Simulation summary

formula, case, theory, remark, areal density of contacts from the film's O to the electrode's Re [per nm²], shortest length of contacts from the film's O to the electrode's Re [Å], mean length of contacts from the film's O to the electrode's Re [Å], areal density of contacts from the film's Zn to the electrode's Re [per nm²], shortest length of contacts from the film's Zn to the electrode's Re [Å], mean length of contacts from the film's Zn to the electrode's Re [Å]
a shorted capacitor of wurtzite ZnO (0001) between Re(0001) electrodes, "8 cation planes thick, hcp Re strained to fit the film, single domain, at the interface that the polarization points away from", r2SCAN+rVV10, not checked against measurements; an interface reacted, 25.9, 2.08, 2.13, 29.6, 2.74, 3.03